First-principles data

- tetragonal ordered Zr0.25Ti0.75O2 [#115], -3.6% biaxial strain in the (110) plane: revPBE computed VBM–CBM gap 1.98 eV
- rhombohedral InSbSe2Te [#160]: SevenNet-l3i5+D3(BJ) (machine-learned potential) (remark: without LO-TO splitting) highest phonon wavenumber at q = 0 (without LO–TO splitting) 187 cm^-1